phonons alone in r2SCAN, at 300 K predicts that orthorhombic Ti3ZnN (space group Cmcm) has a conduction-electron mean free path at 300 K calculated with r2SCAN plus any correction for spin-orbit interaction of 3.4 nm and a phonon-limited electrical resistivity at 300 K (r2SCAN, including any spin-orbit correction) of 44.04 μΩ cm.
r2SCAN predicts that monoclinic SmMoO4F (space group P21/c) has a volume per atom of 14.7 A^3/atom.
PBEsol, with independent particles predicts that orthorhombic ScCoGe (space group Pnma) (gap: HSE06, wavelength: 365, period: 100, width: 30, height: 150) has a film RI at 365 nm of 2.61 and an Im(ñ) of the film at 365 nm of 2.16.
r2SCAN predicts that tetragonal MnGaAl2 (space group P42/mnm) has a ρ_calc of 4.56 g/cm³, a ΔE vs. competing phases of 65 meV per atom, an E_coh per atom of 3.45 eV atom⁻¹ and an electronic DOS g(EF) of 0.06 per eV per atom.